DFT results

crystal  space group  method  remark  enthalpy of formation [eV atom⁻¹]
Zr2TiSi2  P4/mbm  LDA  doubtful: it includes the strain energy of another functional's geometry  -0.90
CaMg5Y4  P4/mmm  r2SCAN+D3(BJ)  -  -0.12
Sc6FeCoAg4  Amm2  SevenNet-0 (machine-learned potential)  -  -0.30
CsZn2BO3Cl2  R32  LDA  doubtful: it includes the strain energy of another functional's geometry  -2.05
ScBiSe3  P2_1/m  SevenNet-l3i5 (machine-learned potential)  -  -1.04
MgSnSb2  I-42d  SCAN  doubtful: it includes the strain energy of another functional's geometry  -0.14
ordered Hf0.5Ti0.5Ga2Al3  I-42m  HSE06  -  -0.23
Ta2Mo3  P4/mmm  LDA  doubtful: it includes the strain energy of another functional's geometry  -0.16
Nb2CuC  P63/mmc  HSE06  doubtful: it includes the strain energy of another functional's geometry  -0.29
Ta3Mn3Co3Al2Ga  Imm2  HSE06  doubtful: it includes the strain energy of another functional's geometry  0.01
Nb2TiMoC4  I-4m2  HSE06  doubtful: it includes the strain energy of another functional's geometry  -0.58
Mo2SeTe3  P2/m  r2SCAN+rVV10  -  -0.41
ZnCdHg4S2Se4  Cm  PET-MAD-S 1.6+D3(BJ) (machine-learned potential)  -  -0.45
ordered Mo0.125W0.875N  Imm2  BEEF-vdW  doubtful: it includes the strain energy of another functional's geometry  -0.12
LaY5AsP5  P1  BEEF-vdW  doubtful: it includes the strain energy of another functional's geometry  -1.62
Ca3Ag2Zn  P4/mmm  LDA  doubtful: it includes the strain energy of another functional's geometry  -0.23